Relaxed structures from a DFT study of an As vacancy near the interface of pseudomorphic In0.5Ga0.5As on InP(001)

They can include metastable forms and reference structures, such as a clean host or a free molecule. Learned potentials proposed many of the starting structures, and made any amorphous part.

A periodic cell (As55Ga24In72P40, charge +3), relaxed in r2SCAN:
191
Lattice="11.8138 0 0 0 11.8138 0 0 0 35.5036" pbc="T T T"
As 4.373 1.566 0.758
As 10.28 1.564 0.76
As 1.533 4.329 0.759
As 7.44 4.328 0.758
As 4.373 7.473 0.76
As 10.28 7.472 0.757
As 1.533 10.236 0.758
As 7.441 10.234 0.759
Ga 2.952 2.945 2.219
Ga 8.857 2.943 2.218
In 5.905 5.897 2.178
In 11.811 5.899 2.176
Ga 8.858 8.847 2.218
Ga 2.95 8.852 2.218
In -0.001 11.804 2.179
In 5.905 11.805 2.176
As 1.603 1.445 3.67
As 7.507 1.444 3.669
As 4.303 4.439 3.67
As 10.209 4.439 3.666
As 7.508 7.349 3.671
As 1.601 7.351 3.668
As 4.303 10.348 3.666
As 10.212 10.34 3.668
In -0.001 2.944 5.091
In 5.903 2.939 5.096
Ga 2.95 5.893 5.128
Ga 8.857 5.887 5.129
In 5.899 8.845 5.09
In 11.813 8.843 5.097
Ga 2.955 11.803 5.13
Ga 8.858 11.794 5.121
As 4.316 1.47 6.597
As 10.225 1.46 6.577
As 1.59 4.408 6.591
As 7.493 4.406 6.595
As 4.314 7.373 6.589
As 10.226 7.362 6.591
As 1.593 10.315 6.589
As 7.49 10.314 6.583
Ga 2.953 2.944 8.036
Ga 8.855 2.915 8.013
In 0.005 5.885 8.041
In 5.895 5.885 8.035
Ga 2.951 8.84 8.027
Ga 8.845 8.828 8.009
In 0.012 11.81 8.023
In 5.913 11.802 8.032
As 1.597 1.463 9.524
As 7.5 1.464 9.526
As 4.309 4.412 9.526
As 10.223 4.371 9.498
As 1.599 7.367 9.521
As 7.499 7.36 9.512
As 4.317 10.32 9.509
As 10.215 10.316 9.476
Ga 2.982 0 10.944
Ga 8.837 5.827 10.905
In 11.793 8.853 10.921
Ga 8.871 11.771 10.91
In 0.004 2.933 10.982
In 5.901 2.938 10.976
Ga 2.953 5.891 10.964
In 5.893 8.828 10.955
As 10.252 7.285 12.376
As 1.609 10.289 12.418
As 10.17 1.43 12.475
As 4.324 1.454 12.463
As 1.59 4.43 12.457
As 7.491 4.422 12.455
As 4.316 7.359 12.457
As 7.491 10.362 12.455
Ga 8.563 8.511 13.555
In 0.303 0.279 13.697
Ga 2.99 2.981 13.887
Ga 8.863 2.981 13.912
In 5.904 5.893 13.934
In 11.805 5.863 13.95
Ga 2.985 8.855 13.895
In 5.872 11.791 13.97
As 7.475 1.529 15.384
As 4.318 4.415 15.407
As 10.212 4.394 15.406
As 1.623 7.381 15.355
As 7.503 7.42 15.426
As 4.284 10.306 15.407
As 1.65 1.57 15.468
Ga 8.864 5.879 16.828
Ga 2.996 0.017 16.854
In 0.003 3.014 16.937
In 5.883 2.99 16.948
Ga 2.977 5.9 16.862
In 5.873 8.885 16.91
Ga 8.547 0.39 17.214
In 0.309 8.607 17.206
As 7.448 4.559 18.344
As 4.365 7.303 18.343
As 10.213 7.307 18.336
As 4.365 1.395 18.358
As 10.315 1.448 18.409
As 1.548 4.563 18.357
As 7.432 10.425 18.364
As 1.554 10.52 18.371
In 2.951 2.976 19.936
In 2.974 8.879 19.949
In 5.886 0.03 20.008
In 8.844 3.026 19.977
In 5.9 5.927 19.978
In 11.812 5.932 19.984
In 8.869 8.895 19.985
In 11.798 0.009 20.051
P 1.473 1.527 21.421
P 7.378 1.523 21.415
P 4.438 4.425 21.408
P 10.35 4.452 21.432
P 1.469 7.432 21.407
P 7.369 7.423 21.412
P 4.435 10.334 21.429
P 10.34 10.328 21.457
In 2.949 0.023 22.91
In 8.847 0.03 22.918
In 0.002 2.978 22.945
In 5.901 2.975 22.938
In 2.954 5.922 22.89
In 8.852 5.938 22.912
In 5.906 8.873 22.946
In 0.012 8.865 22.958
P 4.426 1.487 24.37
P 10.332 1.492 24.371
P 1.486 4.459 24.368
P 7.387 4.454 24.367
P 4.42 7.388 24.366
P 10.331 7.392 24.379
P 1.485 10.361 24.375
P 7.384 10.36 24.373
In 5.902 0.014 25.867
In 11.811 0.016 25.864
In 2.952 2.969 25.863
In 8.857 2.971 25.865
In 0 5.917 25.868
In 5.903 5.919 25.862
In 2.955 8.871 25.866
In 8.858 8.877 25.868
P 1.476 1.489 27.315
P 7.382 1.488 27.316
P 4.431 4.441 27.317
P 10.338 4.441 27.319
P 1.476 7.394 27.317
P 7.38 7.394 27.315
P 4.431 10.347 27.319
P 10.338 10.351 27.318
In 2.95 0.009 28.803
In 8.857 0.01 28.804
In 5.905 2.962 28.802
In 11.812 2.961 28.802
In 2.951 5.915 28.804
In 8.857 5.916 28.803
In 5.905 8.867 28.802
In 11.812 8.869 28.802
P 4.424 1.49 30.263
P 10.331 1.49 30.263
P 1.482 4.427 30.263
P 7.389 4.427 30.262
P 4.424 7.397 30.263
P 10.331 7.398 30.262
P 1.482 10.334 30.263
P 7.389 10.334 30.262
In 5.905 0.002 31.718
In 11.811 0.002 31.719
In 5.905 5.909 31.718
In 11.811 5.909 31.718
In 2.951 2.956 31.761
In 8.858 2.956 31.761
In 2.951 8.863 31.761
In 8.858 8.863 31.761
P 1.47 1.452 33.21
P 7.377 1.452 33.21
P 4.436 4.454 33.21
P 10.343 4.454 33.21
P 1.47 7.359 33.21
P 7.377 7.359 33.21
P 4.436 10.361 33.211
P 10.342 10.361 33.21
In 5.904 2.95 34.653
In 11.811 2.95 34.654
In 2.951 5.904 34.708
In 8.857 5.903 34.707
In 5.905 8.857 34.654
In 11.811 8.857 34.653
In 2.951 11.811 34.708
In 8.858 11.81 34.708

A periodic cell (As55Ga24In72P40, charge +2, net moment 1 μB), relaxed in r2SCAN:
191
Lattice="11.8138 0 0 0 11.8138 0 0 0 35.5036" pbc="T T T"
As 4.378 1.562 0.764
As 10.286 1.558 0.769
As 1.541 4.324 0.766
As 7.446 4.324 0.766
As 4.379 7.467 0.767
As 10.284 7.468 0.764
As 1.539 10.231 0.766
As 7.448 10.23 0.767
Ga 2.956 2.936 2.247
Ga 8.861 2.935 2.246
In 0 5.891 2.2
In 5.907 5.889 2.206
Ga 2.954 8.843 2.246
Ga 8.863 8.84 2.247
In 0.001 11.793 2.209
In 5.908 11.798 2.2
As 1.611 1.43 3.692
As 7.514 1.43 3.69
As 4.312 4.424 3.695
As 10.218 4.427 3.687
As 1.608 7.336 3.689
As 7.518 7.335 3.693
As 4.312 10.335 3.687
As 10.22 10.324 3.697
In 0.003 2.925 5.138
In 5.908 2.919 5.148
In 5.908 8.832 5.137
Ga 2.952 5.875 5.178
Ga 8.866 5.873 5.18
In 0.003 8.818 5.153
Ga 2.962 11.784 5.18
Ga 8.861 11.78 5.175
As 4.328 1.44 6.639
As 10.234 1.44 6.615
As 1.594 4.385 6.629
As 7.508 4.382 6.63
As 10.241 7.33 6.642
As 4.324 7.354 6.619
As 1.599 10.295 6.625
As 7.498 10.295 6.627
Ga 2.951 2.909 8.098
Ga 8.868 2.895 8.089
In -0.001 5.832 8.131
In 5.903 5.862 8.087
Ga 2.958 8.816 8.09
Ga 8.868 8.816 8.08
In 0.009 11.779 8.095
In 5.914 11.768 8.118
As 7.515 7.333 9.542
As 10.223 10.294 9.546
As 1.596 1.433 9.575
As 7.525 1.428 9.579
As 10.251 4.295 9.594
As 4.318 4.379 9.554
As 1.601 7.342 9.556
As 4.297 10.298 9.575
In 5.908 2.903 11.028
Ga 8.856 5.801 10.964
Ga 2.953 5.853 11.009
In 5.901 8.801 11.002
In 0.037 8.863 11.011
Ga 8.919 11.786 11.035
In 11.808 2.803 11.144
Ga 2.929 11.774 11.058
As 10.274 7.268 12.398
As 4.323 1.427 12.497
As 1.584 4.398 12.487
As 7.517 4.376 12.484
As 4.33 7.318 12.468
As 1.549 10.336 12.545
As 7.488 10.343 12.483
As 10.283 1.252 12.674
Ga 8.592 8.507 13.592
Ga 2.924 2.898 13.93
Ga 8.915 2.911 13.922
Ga 2.945 8.806 13.881
In 5.892 5.831 13.958
In 0.035 5.878 14.005
In 5.865 11.761 14.022
In 11.694 11.417 14.361
As 1.547 1.444 15.39
As 7.472 1.529 15.394
As 4.251 4.403 15.41
As 10.208 4.403 15.409
As 7.476 7.394 15.414
As 1.562 7.47 15.412
As 4.23 10.302 15.414
In 11.712 9.27 16.51
Ga 2.926 5.963 16.844
Ga 8.916 5.957 16.848
Ga 2.933 0.057 16.881
In 0.041 2.986 16.875
In 5.886 3.026 16.933
In 5.868 8.908 16.876
Ga 8.609 0.362 17.169
As 10.348 7.521 18.113
As 4.371 1.426 18.337
As 1.538 4.573 18.319
As 7.468 4.596 18.315
As 4.371 7.317 18.316
As 7.427 10.444 18.339
As 1.496 10.457 18.281
As 10.323 1.482 18.398
In 11.805 6.064 19.819
In 2.95 3.004 19.897
In 8.856 3.061 19.941
In 5.912 5.951 19.941
In 2.929 8.899 19.853
In 8.915 8.879 19.866
In 0.028 0.003 19.965
In 5.887 0.054 19.969
P 10.376 4.545 21.337
P 1.469 1.548 21.384
P 7.385 1.55 21.384
P 4.442 4.453 21.382
P 1.465 7.457 21.364
P 7.394 7.461 21.358
P 4.413 10.347 21.369
P 10.339 10.35 21.392
In 2.947 5.952 22.836
In 8.864 5.968 22.849
In 2.95 0.044 22.853
In 8.862 0.045 22.856
In 5.905 2.997 22.895
In 11.811 3.035 22.856
In 0.004 8.898 22.892
In 5.91 8.905 22.871
P 4.427 1.506 24.337
P 10.34 1.532 24.314
P 1.485 4.483 24.331
P 7.398 4.483 24.328
P 4.429 7.417 24.32
P 10.336 7.42 24.345
P 1.485 10.383 24.337
P 7.387 10.384 24.331
In 5.906 0.033 25.822
In 11.812 0.048 25.807
In 2.95 2.989 25.815
In 8.862 2.992 25.815
In 0.001 5.941 25.823
In 5.906 5.944 25.811
In 2.958 8.893 25.815
In 8.857 8.9 25.821
P 1.478 1.508 27.288
P 7.388 1.508 27.286
P 4.435 4.461 27.284
P 10.342 4.459 27.291
P 1.482 7.414 27.289
P 7.383 7.413 27.288
P 4.435 10.365 27.291
P 10.342 10.377 27.283
In 2.952 0.024 28.77
In 8.86 0.026 28.771
In -0.001 2.977 28.772
In 5.906 2.978 28.767
In 2.954 5.93 28.77
In 8.859 5.931 28.77
In 0 8.889 28.764
In 5.906 8.883 28.772
P 4.428 1.503 30.243
P 10.335 1.503 30.247
P 1.487 4.44 30.245
P 7.393 4.439 30.245
P 4.428 7.409 30.247
P 10.336 7.412 30.241
P 1.486 10.347 30.245
P 7.393 10.347 30.245
In -0.001 0.011 31.704
In 5.906 0.012 31.703
In 2.953 2.964 31.744
In 8.859 2.965 31.745
In -0.001 5.92 31.702
In 5.906 5.918 31.704
In 2.952 8.871 31.745
In 8.861 8.872 31.743
P 1.474 1.458 33.204
P 7.381 1.457 33.205
P 4.44 4.458 33.204
P 10.348 4.459 33.204
P 1.474 7.364 33.204
P 7.382 7.365 33.203
P 4.44 10.365 33.205
P 10.347 10.365 33.204
In -0.001 2.951 34.659
In 5.906 2.952 34.657
In 2.953 5.904 34.71
In 8.859 5.904 34.709
In -0.001 8.859 34.657
In 5.907 8.858 34.658
In 2.952 11.811 34.71
In 8.86 11.811 34.711

A periodic cell (As55Ga24In72P40, charge -4, net moment 1 μB), relaxed in r2SCAN:
191
Lattice="11.8138 0 0 0 11.8138 0 0 0 35.5036" pbc="T T T"
As 4.392 1.547 0.772
As 10.303 1.548 0.77
As 1.554 4.317 0.774
As 7.46 4.319 0.771
As 4.396 7.456 0.769
As 10.299 7.452 0.771
As 1.555 10.226 0.769
As 7.461 10.222 0.774
In 0.024 5.886 2.217
In 5.929 5.884 2.229
In 0.024 11.789 2.229
In 5.932 11.794 2.216
Ga 2.981 2.932 2.261
Ga 8.881 2.926 2.259
Ga 2.975 8.834 2.259
Ga 8.889 8.836 2.26
As 1.638 1.427 3.708
As 7.54 1.425 3.711
As 4.339 4.415 3.715
As 10.242 4.415 3.702
As 1.632 7.334 3.71
As 7.544 7.332 3.709
As 4.336 10.323 3.701
As 10.252 10.313 3.712
In 0.029 2.915 5.172
In 5.945 2.922 5.182
Ga 2.994 5.876 5.199
Ga 8.889 5.863 5.206
In 0.042 8.825 5.19
In 5.941 8.826 5.171
Ga 2.984 11.772 5.204
Ga 8.907 11.775 5.192
As 4.364 1.428 6.649
As 10.272 1.419 6.647
As 1.63 4.389 6.639
As 4.361 7.342 6.648
As 7.549 10.292 6.638
As 7.541 4.379 6.666
As 10.268 7.331 6.653
As 1.636 10.294 6.666
Ga 2.99 2.905 8.118
Ga 8.911 2.883 8.125
In 5.952 5.87 8.146
Ga 3.014 8.816 8.134
Ga 8.909 8.813 8.13
In 5.969 11.764 8.14
In 0.041 5.846 8.153
In 0.044 11.766 8.162
As 1.65 1.439 9.6
As 7.562 1.423 9.607
As 10.284 4.313 9.587
As 4.355 4.369 9.577
As 7.559 7.338 9.595
As 1.635 7.352 9.578
As 4.403 10.264 9.591
As 10.257 10.281 9.603
Ga 8.93 5.813 11.028
Ga 2.992 5.86 11.043
Ga 3.03 11.75 11.041
In 0.037 2.851 11.149
In 5.95 2.897 11.08
In 0.045 8.811 11.105
In 6.009 8.826 11.133
Ga 8.913 11.758 11.122
As 4.378 1.4 12.531
As 1.634 4.409 12.52
As 7.551 4.378 12.519
As 10.274 7.246 12.477
As 4.363 7.314 12.495
As 1.671 10.318 12.49
As 10.319 1.322 12.632
As 7.624 10.265 12.62
Ga 3 2.925 13.959
Ga 8.919 2.885 13.989
In 5.918 5.835 14.007
Ga 2.939 8.757 13.966
In 0.113 5.934 14.065
Ga 9.071 8.731 14.081
In 5.98 11.755 14.057
In 0.076 11.565 14.208
As 1.626 1.52 15.41
As 4.305 4.385 15.444
As 10.216 4.432 15.428
As 7.462 7.372 15.406
As 4.274 10.303 15.423
As 7.597 1.427 15.508
As 1.455 7.612 15.548
In 10.56 9.864 15.984
Ga 2.881 6.002 16.757
In 5.93 2.925 16.917
In 11.803 2.951 16.9
Ga 8.876 5.991 16.883
In 5.899 8.875 16.905
Ga 2.857 11.776 16.897
Ga 8.97 11.712 17.028
As 10.362 7.607 18.022
As 1.248 10.305 18.054
As 4.311 1.401 18.33
As 1.504 4.598 18.292
As 7.427 4.575 18.326
As 4.306 7.328 18.314
As 10.252 1.478 18.431
As 7.336 10.48 18.42
In 11.727 6.108 19.734
In 2.793 8.976 19.719
In 2.903 3.016 19.843
In 8.86 8.848 19.785
In 0.058 11.799 19.834
In 8.832 3.054 19.917
In 5.859 5.959 19.894
In 5.804 0.045 19.978
P 10.343 4.562 21.331
P 1.426 7.465 21.323
P 10.316 10.354 21.331
P 1.438 1.539 21.36
P 7.34 1.549 21.391
P 4.403 4.449 21.372
P 7.35 7.449 21.357
P 4.31 10.329 21.364
In 2.896 0.045 22.823
In 8.845 0.026 22.786
In 11.774 3.031 22.797
In 2.9 5.965 22.774
In 8.828 5.97 22.814
In 5.85 8.903 22.812
In 11.773 8.906 22.82
In 5.871 2.998 22.867
P 4.391 1.5 24.329
P 10.309 1.524 24.293
P 1.452 4.481 24.305
P 7.367 4.482 24.328
P 4.388 7.41 24.308
P 10.307 7.425 24.327
P 1.435 10.376 24.33
P 7.351 10.377 24.296
In 5.884 0.027 25.781
In 11.774 0.046 25.78
In 2.918 2.994 25.777
In 8.837 2.982 25.782
In 5.872 5.946 25.784
In 11.786 5.942 25.78
In 2.922 8.893 25.782
In 8.823 8.902 25.776
P 1.454 1.506 27.272
P 7.364 1.497 27.272
P 4.408 4.453 27.271
P 10.322 4.454 27.275
P 1.455 7.405 27.275
P 7.361 7.413 27.273
P 4.414 10.359 27.275
P 10.309 10.368 27.269
In 2.934 0.023 28.746
In 5.888 2.974 28.742
In 2.935 5.927 28.749
In 8.841 5.929 28.747
In 11.791 8.887 28.74
In 8.84 0.021 28.753
In 11.796 2.975 28.754
In 5.889 8.881 28.753
P 4.418 1.495 30.235
P 10.324 1.492 30.233
P 1.475 4.434 30.24
P 7.378 4.434 30.226
P 4.417 7.398 30.232
P 10.324 7.404 30.234
P 1.47 10.342 30.225
P 7.38 10.341 30.241
In 5.898 0.007 31.705
In 11.809 0.009 31.695
In 2.947 2.959 31.741
In 8.854 2.964 31.728
In 5.902 5.915 31.695
In 11.805 5.915 31.703
In 2.946 8.871 31.726
In 8.853 8.865 31.742
P 1.474 1.449 33.202
P 7.384 1.455 33.196
P 4.442 4.45 33.2
P 10.344 4.446 33.197
P 1.477 7.362 33.195
P 7.38 7.355 33.202
P 4.436 10.352 33.197
P 10.349 10.357 33.2
In 5.911 2.943 34.667
In 0.009 2.954 34.663
In 2.953 5.899 34.715
In 8.871 5.9 34.713
In 0.005 8.85 34.667
In 5.917 8.861 34.663
In 2.965 11.808 34.713
In 8.861 11.805 34.716

A periodic cell (As55Ga24In72P40, charge -4, net moment 1 μB), relaxed in r2SCAN:
191
Lattice="11.8138 0 0 0 11.8138 0 0 0 35.5036" pbc="T T T"
As 4.376 1.553 0.77
As 10.282 1.555 0.784
As 1.533 4.325 0.771
As 7.445 4.326 0.779
As 4.377 7.464 0.781
As 10.283 7.459 0.769
As 1.538 10.231 0.78
As 7.438 10.233 0.771
In 5.898 5.88 2.227
In 11.805 5.881 2.235
In 5.896 11.79 2.236
In 11.802 11.78 2.229
Ga 2.948 2.928 2.26
Ga 8.848 2.926 2.273
Ga 2.943 8.831 2.272
Ga 8.854 8.835 2.257
As 1.594 1.432 3.704
As 7.497 1.426 3.721
As 4.299 4.411 3.71
As 10.204 4.418 3.717
As 1.594 7.329 3.72
As 7.507 7.338 3.707
As 4.296 10.325 3.717
As 10.202 10.309 3.713
In 5.881 2.904 5.192
In 11.802 2.915 5.185
Ga 2.928 5.848 5.207
Ga 8.856 5.878 5.212
In 5.902 8.828 5.182
In 11.785 8.796 5.192
Ga 2.938 11.781 5.207
Ga 8.836 11.758 5.204
As 10.212 1.415 6.634
As 7.488 4.386 6.642
As 4.302 7.335 6.628
As 1.552 10.302 6.634
As 4.292 1.432 6.672
As 1.572 4.377 6.673
As 10.222 7.314 6.694
As 7.485 10.292 6.67
Ga 8.848 2.888 8.113
In 5.887 5.859 8.131
Ga 2.916 8.804 8.092
Ga 8.864 8.822 8.148
Ga 2.907 2.884 8.161
In 11.789 5.808 8.211
In 5.878 11.758 8.165
In 11.779 11.758 8.166
As 1.561 1.404 9.632
As 7.484 1.449 9.586
As 10.234 4.241 9.642
As 4.289 4.37 9.577
As 7.5 7.328 9.568
As 1.576 7.354 9.585
As 4.235 10.277 9.557
As 10.199 10.283 9.632
Ga 2.92 5.842 11.047
Ga 8.877 5.816 11.004
In 5.845 8.8 10.998
In 5.875 2.905 11.087
In 0.076 8.885 11.143
Ga 2.851 11.673 11.132
Ga 8.829 11.802 11.104
In 11.751 2.711 11.263
As 10.211 7.307 12.412
As 7.384 10.311 12.428
As 4.252 1.425 12.497
As 1.556 4.372 12.518
As 7.494 4.411 12.491
As 4.301 7.317 12.481
As 1.413 10.468 12.725
As 10.223 1.148 12.799
Ga 2.912 8.882 13.846
Ga 8.975 8.966 13.812
Ga 8.844 2.89 13.921
In 5.881 0.002 13.985
Ga 2.864 2.857 14.02
In 5.943 5.925 14
In 11.796 5.905 13.975
In 10.524 10.849 14.866
As 1.402 1.287 15.234
As 7.584 7.495 15.335
As 7.389 1.61 15.43
As 4.274 4.422 15.377
As 10.208 4.38 15.41
As 1.642 7.403 15.379
As 4.279 10.303 15.409
In 0.13 9.176 16.596
Ga 8.965 0.159 16.671
Ga 2.911 0.1 16.76
In 0.094 2.904 16.811
Ga 2.975 5.938 16.807
Ga 8.922 5.998 16.785
In 5.87 3.073 16.925
In 5.973 8.922 16.855
As 10.395 7.489 18.133
As 7.538 10.547 18.223
As 4.369 1.427 18.306
As 10.277 1.492 18.337
As 1.55 4.562 18.283
As 7.497 4.624 18.305
As 4.403 7.345 18.288
As 1.617 10.497 18.34
In 5.971 0.051 19.845
In 2.966 3.008 19.842
In 0.015 6.043 19.79
In 8.914 8.929 19.755
In 0.015 0.063 19.861
In 8.913 3.063 19.872
In 5.938 5.979 19.891
In 3.016 8.929 19.856
P 1.504 7.463 21.345
P 7.432 7.493 21.331
P 10.367 10.366 21.344
P 1.487 1.555 21.364
P 7.41 1.569 21.353
P 4.465 4.465 21.358
P 10.4 4.547 21.35
P 4.505 10.389 21.368
In 2.988 0.06 22.792
In 8.891 0.057 22.787
In 0.028 3.041 22.823
In 5.933 3.005 22.842
In 2.977 5.962 22.796
In 8.892 5.996 22.8
In 0.028 8.918 22.827
In 5.964 8.926 22.841
P 4.452 1.522 24.323
P 10.364 1.536 24.295
P 1.514 4.495 24.324
P 7.423 4.502 24.301
P 4.464 7.431 24.299
P 10.366 7.443 24.328
P 1.515 10.399 24.303
P 7.434 10.405 24.328
In 5.932 0.046 25.791
In 0.026 0.055 25.767
In 2.977 3 25.793
In 8.884 3.004 25.769
In 0.023 5.956 25.792
In 5.932 5.954 25.777
In 2.982 8.906 25.768
In 8.892 8.915 25.802
P 1.498 1.515 27.275
P 7.413 1.526 27.266
P 4.462 4.476 27.273
P 10.36 4.468 27.271
P 1.509 7.431 27.267
P 7.407 7.423 27.275
P 4.454 10.373 27.271
P 10.376 10.393 27.275
In 8.878 0.039 28.748
In 5.927 2.985 28.749
In 2.971 5.941 28.748
In 0.024 8.895 28.748
In 2.971 0.028 28.753
In 0.015 2.985 28.753
In 8.878 5.936 28.754
In 5.923 8.892 28.754
P 4.448 1.509 30.228
P 10.35 1.51 30.242
P 7.408 4.448 30.241
P 1.501 4.453 30.227
P 4.444 7.416 30.241
P 10.356 7.417 30.226
P 1.502 10.355 30.243
P 7.409 10.361 30.226
In 0.01 0.015 31.711
In 5.916 0.013 31.697
In 2.961 2.967 31.729
In 8.871 2.969 31.75
In 0.009 5.92 31.697
In 5.917 5.922 31.71
In 2.965 8.874 31.749
In 8.869 8.875 31.728
P 1.485 1.467 33.199
P 7.387 1.46 33.204
P 4.444 4.457 33.201
P 10.357 4.462 33.205
P 1.481 7.367 33.204
P 7.393 7.374 33.198
P 4.45 10.369 33.204
P 10.351 10.364 33.201
In 11.809 2.938 34.67
In 5.91 2.955 34.673
In 2.96 5.904 34.724
In 8.851 5.898 34.717
In 5.903 8.847 34.667
In 0.004 8.862 34.673
In 2.943 11.804 34.718
In 8.867 11.811 34.724

A periodic cell (As55Ga24In72P40, charge -3), relaxed in r2SCAN:
191
Lattice="11.8138 0 0 0 11.8138 0 0 0 35.5036" pbc="T T T"
As 4.394 1.551 0.77
As 10.302 1.551 0.772
As 1.551 4.322 0.772
As 7.459 4.321 0.771
As 4.394 7.458 0.771
As 10.302 7.455 0.769
As 1.554 10.228 0.769
As 7.459 10.228 0.772
In 0.02 5.887 2.229
In 5.928 5.887 2.227
In 0.023 11.792 2.226
In 5.928 11.795 2.228
Ga 2.975 2.931 2.255
Ga 8.881 2.931 2.257
Ga 2.975 8.839 2.257
Ga 8.884 8.835 2.254
As 1.633 1.433 3.7
As 7.54 1.432 3.702
As 4.336 4.412 3.698
As 10.24 4.414 3.702
As 1.631 7.342 3.701
As 7.54 7.338 3.7
As 4.334 10.322 3.701
As 10.249 10.311 3.695
In 0.03 2.918 5.176
In 5.938 2.922 5.179
Ga 2.985 5.872 5.189
Ga 8.891 5.872 5.199
In 0.035 8.825 5.187
In 5.941 8.829 5.175
Ga 2.986 11.781 5.197
Ga 8.899 11.77 5.183
As 4.362 1.428 6.644
As 10.269 1.413 6.63
As 1.627 4.393 6.634
As 7.537 4.388 6.647
As 4.359 7.336 6.632
As 10.266 7.332 6.648
As 1.632 10.303 6.648
As 7.547 10.296 6.633
Ga 2.989 2.908 8.115
Ga 8.907 2.883 8.111
In 5.949 5.871 8.144
Ga 3.008 8.815 8.119
Ga 8.907 8.816 8.128
In 5.965 11.765 8.141
In 0.038 5.847 8.154
In 0.041 11.767 8.16
As 1.647 1.442 9.59
As 7.558 1.43 9.596
As 10.279 4.309 9.574
As 4.354 4.369 9.571
As 7.557 7.341 9.586
As 1.633 7.357 9.567
As 4.398 10.259 9.576
As 10.255 10.281 9.598
Ga 8.926 5.811 11.022
Ga 2.992 5.865 11.037
Ga 3.025 11.748 11.035
In 0.034 2.851 11.145
In 5.949 2.9 11.081
In 0.044 8.812 11.105
In 6.006 8.826 11.13
Ga 8.912 11.765 11.114
As 4.375 1.398 12.522
As 1.633 4.412 12.509
As 7.549 4.381 12.516
As 10.271 7.245 12.468
As 4.361 7.315 12.491
As 1.668 10.321 12.487
As 10.317 1.323 12.627
As 7.623 10.27 12.609
Ga 2.996 2.926 13.954
Ga 8.918 2.887 13.987
In 5.917 5.839 14.007
Ga 2.938 8.761 13.964
In 0.11 5.934 14.061
Ga 9.074 8.737 14.074
In 5.978 11.756 14.054
In 0.068 11.563 14.209
As 1.621 1.52 15.405
As 4.302 4.386 15.439
As 10.215 4.433 15.425
As 7.464 7.378 15.401
As 4.273 10.305 15.42
As 7.598 1.427 15.506
As 1.452 7.613 15.542
In 10.567 9.855 15.997
Ga 2.878 6.005 16.757
In 5.929 2.927 16.916
In 11.803 2.953 16.899
Ga 8.874 5.993 16.879
In 5.899 8.877 16.904
Ga 2.856 11.78 16.895
Ga 8.97 11.713 17.029
As 10.36 7.606 18.025
As 1.25 10.308 18.057
As 4.31 1.403 18.329
As 1.504 4.599 18.292
As 7.427 4.577 18.325
As 4.306 7.33 18.314
As 10.252 1.48 18.431
As 7.335 10.482 18.42
In 11.73 6.109 19.736
In 2.796 8.977 19.722
In 2.904 3.018 19.844
In 8.859 8.851 19.787
In 0.058 11.803 19.836
In 8.833 3.056 19.919
In 5.86 5.962 19.895
In 5.804 0.047 19.978
P 10.344 4.564 21.337
P 1.428 7.467 21.328
P 10.317 10.356 21.335
P 1.44 1.542 21.366
P 7.34 1.55 21.395
P 4.404 4.451 21.376
P 7.352 7.451 21.362
P 4.313 10.333 21.37
In 2.899 0.049 22.828
In 8.846 0.028 22.788
In 11.777 3.035 22.801
In 2.902 5.967 22.777
In 8.83 5.973 22.818
In 5.853 8.906 22.816
In 11.774 8.908 22.822
In 5.872 3 22.869
P 4.394 1.505 24.341
P 10.311 1.526 24.299
P 1.456 4.483 24.317
P 7.368 4.484 24.334
P 4.39 7.412 24.315
P 10.309 7.429 24.337
P 1.437 10.378 24.337
P 7.355 10.379 24.308
In 5.887 0.031 25.787
In 11.777 0.049 25.781
In 2.921 2.997 25.787
In 8.84 2.986 25.783
In 5.875 5.949 25.786
In 11.789 5.945 25.786
In 2.925 8.896 25.783
In 8.827 8.905 25.786
P 1.455 1.506 27.285
P 7.369 1.502 27.284
P 4.413 4.46 27.286
P 10.323 4.456 27.284
P 1.46 7.41 27.287
P 7.363 7.413 27.285
P 4.415 10.361 27.284
P 10.315 10.374 27.284
In 11.795 8.889 28.748
In 2.937 0.024 28.75
In 8.843 0.026 28.76
In 5.892 2.977 28.75
In 11.798 2.978 28.756
In 2.937 5.932 28.757
In 8.844 5.931 28.751
In 5.89 8.884 28.756
P 4.419 1.498 30.242
P 10.326 1.499 30.248
P 1.477 4.436 30.246
P 7.383 4.436 30.243
P 4.419 7.405 30.247
P 10.325 7.407 30.241
P 1.476 10.344 30.242
P 7.382 10.343 30.247
In 5.901 0.011 31.702
In 11.81 0.01 31.702
In 2.95 2.963 31.741
In 8.855 2.964 31.742
In 5.903 5.917 31.702
In 11.808 5.919 31.7
In 2.947 8.872 31.741
In 8.856 8.87 31.741
P 1.477 1.454 33.206
P 7.383 1.453 33.207
P 4.442 4.452 33.206
P 10.349 4.453 33.205
P 1.476 7.361 33.205
P 7.383 7.36 33.206
P 4.442 10.36 33.206
P 10.349 10.359 33.206
In 0.007 2.951 34.668
In 5.914 2.95 34.668
In 2.959 5.903 34.719
In 8.867 5.901 34.718
In 0.007 8.857 34.668
In 5.914 8.858 34.668
In 2.96 11.81 34.718
In 8.867 11.809 34.72
